Formula; Space group; Case; Theory; Nearest Ti–Ru separation [Å]; off-centre shift of titanium relative to its lattice site [Å]
Ru; P63/mmc; Al_Ru–Ti_Ru defect pair, 96-site supercell, pair separation 3.77 Å, lattice-site separation 3.79 Å, 4 common host neighbors; r2SCAN meta-GGA; 2.66; 0.00